Calculated properties

GaAuSe2 (space group P-4m2, no. 115), in the AgGaSe2 lattice; MS2; calculated electronic band gap 0.00 eV
MoTi2Hf (space group Immm, no. 71), in the HfTi2Cr lattice; LAK; DOS near EF (about ±0.2 eV) 0.981 states/eV per atom; Fermi-surface average of vF 3.286 10⁵ m/s
AlGa2In3As6 (space group P3m1, no. 156); r2SCAN meta-GGA; heat of formation -0.41 eV/atom
Al2SrS4 (space group I422, no. 97), in the BaAl2S4 lattice; DFT-LDA; calculated electronic band gap 3.26 eV
SrRa4O5 (space group I4/m, no. 87), in the Ba4SrO5 lattice; DD-r²SCANH; calculated electronic band gap 4.10 eV
Pt2SiGe (space group Pmc2_1, no. 26); HSE06 hybrid DFT; heat of formation -0.69 eV/atom
CuNiHf (space group I4mm, no. 107); DFT (PBEsol); cell volume per atom 14.1 Å^3/atom
Sc3C2 (space group R-3c); HISS (remark: doubtful: it includes the strain energy of another functional's geometry); energy difference ΔE with respect to the P-3m1 phase 80.65 meV per atom
Ru2YGeSi (space group Fmm2, no. 42); HISS+SOC; calculated electronic band gap 0.00 eV
ScSbSe (space group I4/mmm, no. 139); PET-OMat-S (machine-learned potential); softest optical mode frequency at q = 0 (negative if unstable) 48.08 1/cm
Co2YSiAs (space group I4mm, no. 107); SevenNet-l3i5 (machine-learned potential); cell volume per atom 15.3 Å^3/atom
PbCO2Cl (space group C2/m, no. 12), biaxial ε∥ = +1%, (010) plane; vdW-DF-C09; calculated direct band gap 2.868 eV
MoSi2-type PdTi2, under uniaxial strain of -1.5% in the [100] direction; r2SCAN meta-GGA (remark: without LO-TO splitting); highest phonon wavenumber at q = 0 (without LO–TO splitting) 320 1/cm
YNaSeTe (space group R3m, no. 160), in the NaBiSeTe lattice; DFT (PBEsol); calculated direct band gap 2.263 eV
GeC (space group P-6m2, no. 187), biaxial ε∥ = -1%, (0001) plane; TM; cell volume per atom 11.8 Å^3/atom
Mg3BeS3Se (space group R3m, no. 160); r2SCAN meta-GGA; low-frequency dielectric constant 8.0
YRb2H5 (space group I4mm, no. 107); DFT (PBEsol); calculated direct band gap 2.897 eV
Zn2Cd3SeS4 (space group Cm); DFT (PBEsol); hole effective mass (harmonic mean over directions) 0.284 m_0; G_VRH 22.19 GPa; Hill Young's modulus EH 59.77 GPa; isotropic Poisson ratio (VRH) 0.346; vL (polycrystal) 4.402 km/s
PtMgSrGe2 (space group I-4m2, no. 119); HSE06 hybrid DFT; calculated electronic band gap 0.00 eV
Ag3K2CsSb2 (space group R-3m, no. 166), in the RbK2Ag3Sb2 lattice; r2SCAN meta-GGA; low-frequency dielectric constant 11.1
Mo2S2SeTe (space group P3m1, no. 156); rVV10; softest optical mode frequency at q = 0 (negative if unstable) 23.49 1/cm
SrP4 (space group P21/c); SCAN0; calculated direct band gap 2.177 eV
MgRbSb (space group P4/nmm, no. 129); TASK; CBM effective mass 0.33 m_0
Mg4Se3O (space group Pm-3m, no. 221); PET-OMAD-S (machine-learned potential); cell volume per atom 17.9 Å^3/atom
RhCoTa (space group C2/m, no. 12), biaxial ε∥ = -1.5%, (001) plane; BEEF-vdW; cell volume per atom 14.0 Å^3/atom
K2ThSnSe2S2 (space group P2/m); r2SCAN meta-GGA; mean bond length at the Se site for 6-fold coordination 3.112 Å; mean bond length at the S site for 6-fold coordination 3.123 Å
HgMgO2 (space group R-3m, no. 166), under uniaxial strain of -1.2% in the [0001] direction; r2SCAN meta-GGA; calculated direct band gap 2.829 eV
Al2S3 (space group R-3, no. 148); DFT (PBEsol); cell volume per atom 17.5 Å^3/atom
InB2As2Sb (space group Imm2, no. 44); DFT (PBEsol); Debye temperature from elastic constants 335.6 K
rock salt InAs (space group Fm-3m, no. 225), biaxial ε∥ = -2%, (001) plane; r2SCAN meta-GGA; crystallographic density Dx 7.096 g/cm^3; mean nearest-neighbour (NN) spacing 2.785 Å; shortest As–neighbor distance in the first coordination shell 2.785 Å; maximum distance from As to its first-shell neighbors 2.863 Å; out-of-plane strain ε⊥ for the (001) orientation 0.749 %; vs experiment: unstrained InAs (cubic, F-43m): density 5.67 g/cm³ (298 K)
AlSc3GaN5 (space group P1, no. 1); r2SCAN meta-GGA (remark: doubtful); CBM effective mass 1.42 m_0
Cd5S4Se (space group Cm, no. 8), uniaxially strained by +4.5% along [010], zero transverse strain; DFT (PBEsol); softest optical mode frequency at q = 0 (negative if unstable) 44.37 1/cm